DFT results

Ni2PdPt8 [C2/m] by r2SCAN meta-GGA -> resistivity times mean free path along worst axis 11.0 ×10⁻¹⁶ Ω m², spin polarisation of current -1 %
BaRhB [P4/nmm] by r2SCAN+rVV10 -> resistivity times mean free path along worst axis 127 ×10⁻¹⁶ Ω m²